We ran DFT (r2SCAN) on Ga2AlN3 [I-4m2] (+1.6% uniaxial strain along [110], other dimensions held) and found that its energy relative to the unstrained cell is 2.416 meV/atom and its uniaxial stress, positive in tension is 4.633 GPa. When KCaBr3 [Cmcm] (-1.5% biaxial strain in the (001) plane) is calculated with DFT (r2SCAN), the energy relative to the unstrained cell is 1.834 meV/atom and the mean in-plane stress, positive in tension is -0.622 GPa. We ran GFN1-xTB (tight binding) on zinc-blende beryllium selenide (+0.8% isotropic strain within the (110) plane) and found that its energy relative to the unstrained cell is 1.441 meV/atom and its mean in-plane stress, positive in tension is 1.677 GPa. We ran DFT (r2SCAN) on SrLa2S2F4 [I4/mmm] (-0.5% biaxial strain in the (001) plane) and found that its energy relative to the unstrained cell is 0.430 meV/atom and its mean in-plane stress, positive in tension is -0.772 GPa. We ran HISS on D022 vanadium trialuminide [I4/mmm] (-0.5% isotropic strain within the (110) plane) and found that its energy relative to the unstrained cell is 0.812 meV/atom and its mean in-plane stress, positive in tension is -1.849 GPa. When ordered PbSe$_{0.5}$Te$_{0.5}$ [P4/nmm] (+2.4% isotropic strain within the (001) plane) is calculated with HISS (remark: doubtful), the energy relative to the unstrained cell is 13.59 meV/atom. We ran SevenNet-0 (machine-learned potential) on AlTa$_{4}$W$_{5}$ [P4/mmm] (-0.5% isotropic strain within the (001) plane) and found that its energy relative to the unstrained cell is 0.455 meV/atom and its mean in-plane stress, positive in tension is -0.842 GPa. We ran DFT (PBEsol) on MgPb$_{3}$Se$_{2}$Te$_{2}$ [R3m] (+2% isotropic strain within the (10-10) plane) and found that its energy relative to the unstrained cell is 5.403 meV/atom and its mean in-plane stress, positive in tension is 1.467 GPa. We ran PET-OMAD-S (machine-learned potential) on ordered Sc$_{0.5}$In$_{0.5}$N [R-3m] (+1.6% isotropic strain within the (0001) plane) and found that its energy relative to the unstrained cell is 7.567 meV/atom and its mean in-plane stress, positive in tension is 6.298 GPa. We ran DFT (PBEsol) on ordered Cd$_{0.25}$Hg$_{0.25}$Zn$_{0.5}$Se [P-42m] ([110], [001] shear strain component = +3%) and found that its energy relative to the unstrained cell is 2.039 meV/atom and its shear stress is 0.865 GPa. We ran DFT (r2SCAN) on O$_{6}$Os$_{2}$Sr [P-31m] ((0001)-plane biaxial strain: +1.5%, cell clamped out of plane) and found that its energy relative to the unstrained cell is 7.142 meV/atom and its mean in-plane stress, positive in tension is 5.383 GPa. We ran MS1 on Cs2ZrCl6 [P-3m1] (+1.5% uniaxial strain along [1-100], other dimensions held) and found that its energy relative to the unstrained cell is 0.290 meV/atom and its uniaxial stress, positive in tension is 0.353 GPa.